We ran r2SCAN meta-GGA on Co7Mn [P-6m2] and found that its volume per atom is 11.1 Å³ per atom.
When CdAl4As3PSe [R3m] is calculated with r2SCAN meta-GGA, the volume per atom is 23.3 Å³ per atom.
We ran r2SCAN meta-GGA on Zr8C4N3 [R-3m] and found that its volume per atom is 13.5 Å³ per atom.
We ran r2SCAN meta-GGA on Bi2Y6Zn [P-62m] and found that its volume per atom is 29.0 Å³ per atom.
We ran r2SCAN meta-GGA on CaCu9Sc2 [R-3m] and found that its volume per atom is 14.7 Å³ per atom.
We ran r2SCAN meta-GGA on FeSeTe [P2_13] and found that its volume per atom is 22.2 Å³ per atom.
We ran HSE06 hybrid DFT on Na3GeTaSi3O12 [Cc] and found that its volume per atom is 12.2 Å³ per atom.
We ran r2SCAN meta-GGA on IrO3Sc [Pnma] and found that its volume per atom is 10.5 Å³ per atom.
When ZnAlSbTe [R3m] is calculated with r2SCANh, the volume per atom is 28.9 Å³ per atom.
When Ca2HfO4 [Pbca] is calculated with r2SCAN+rVV10, the volume per atom is 13.6 Å³ per atom.
We ran r2SCAN meta-GGA on GdPt5Sb [R-3] and found that its volume per atom is 18.3 Å³ per atom.
When NbOSc3 [Pm-3m] is calculated with r2SCAN meta-GGA, the volume per atom is 17.4 Å³ per atom.
When MgNi2Sb2Ti [I-42d] is calculated with r2SCAN+rVV10, the volume per atom is 17.4 Å³ per atom.
When SrBiVO5 [P-1] is calculated with GGA-PBEsol, the volume per atom is 15.7 Å³ per atom.
We ran r2SCAN meta-GGA on N4Sr4Ti [P-1] and found that its volume per atom is 18.4 Å³ per atom.
When Al4MnPt2 [R-3m] is calculated with r2SCAN+rVV10, the volume per atom is 15.3 Å³ per atom.
We ran HSE06+D3 on RuS16W7 [Cm] and found that its volume per atom is 16.8 Å³ per atom.
We ran r2SCAN meta-GGA on AsPd6Sr2 [Immm] (without spin polarization) and found that its volume per atom is 19.2 Å³ per atom.
We ran optB86b-vdW on rhombohedral FHoO and found that its volume per atom is 12.9 Å³ per atom.
We ran r2SCAN meta-GGA on Mg5Zr3 [P4/mmm] and found that its volume per atom is 22.7 Å³ per atom.
We ran HSE06+D3 on Ag2CdSnTe4 [I-42m] and found that its volume per atom is 32.2 Å³ per atom.
When AgCu16Hg8S8Si7Te24 [Cm] is calculated with r2SCAN+rVV10, the volume per atom is 25.4 Å³ per atom.
We ran r2SCAN meta-GGA on CaIr2GaGe [P4/nmm] and found that its volume per atom is 17.9 Å³ per atom.
We ran r2SCAN meta-GGA on HfRh2Zr [Cmcm] and found that its volume per atom is 17.8 Å³ per atom.